Calculated properties

crystal & space group & case & theory & remark & result \\
\hline
amorphous SiO2 slab bearing 4.1 OH per square nanometer of surface & - & band of the O-H stretch of weakly hydrogen-bonded OH bonded to Si (one mode per cell) at the reacting site after the step O-H* + Si(nPr)Cl3 → O-Si(nPr)Cl2* + HCl, 1.5 nm² cell & rev-vdW-DF2 & such values missed their lab check in r2SCAN+rVV10; one small patch, and a learned potential made the glass; the product may have lower forms & harmonic wavenumber 3512 cm⁻¹ \\
diamond cubic Si & Fd-3m & Sb on Si's site next to interstitial N, charge 0, Cs symmetry, local vibrational mode: the highest of 3 & HSE06 at r2SCAN's lattice & - & harmonic vibrational frequency (64-site supercell, single k-point) 1032 cm⁻¹ \\